At the r2SCAN+rVV10 level, ordered MgSe0.6S0.4 [#71] shows a ΔEf of -1.55 eV atom⁻¹.